DFT results

At the PET-OMat-S (machine-learned potential) level, intermetallic TiRu$_{2}$Pt (space group P4/mmm) shows a B$_{0}$ of 238 GPa.
At the SevenNet-l3i5 (machine-learned potential) level, the molybdenum cobalt germanide MoCoGe (space group Pnma) shows a B$_{0}$ of 208 GPa.
According to GGA-PBEsol, intermetallic Ti$_{2}$Cu$_{3}$Ga (space group Cmmm) has a B$_{0}$ of 136 GPa.
According to PET-OMat-S (machine-learned potential), intermetallic W$_{6}$Ni$_{7}$ (space group R-3m) has a B$_{0}$ of 254 GPa.